Simulation summary

compound; system; theory; remark; result
TMS-functionalized α-cristobalite SiO2(101) with 2.4 O-TMS and 2.4 OH per nm²; "O atom (in OH; bonded to H, and to Si of the surface; donating an H bond to O) of reacted H2O2 (split into CH4O (with CH3 from the slab, with no bond to the surface) and OH (on Si)), surface coverage 0.61 nm⁻²"; HSE06 ΔSCF on r²SCAN+rVV10 geometries; "its lab check passed, but had no case like this; one of several forms of this termination; other products may be lower"; "E_B(O 1s) (adsorbate-free surface E_vac = 0, calibrated to one experimental line) 536.19 eV; XPS chemical shift of O 1s from the substrate component -1.03 eV"
fluorinated bixbyite Y2O3(111) with a surface F density of 9.3 × 10¹⁴ cm⁻²; -; HSE06 ΔSCF on r²SCAN+rVV10 geometries; "its lab check passed, but had no case like this; one of several forms of this termination"; interior O 1s XPS peak position (ca. 4 Å deep) on a vacuum-referenced binding-energy scale calibrated with one measured line 533.79 eV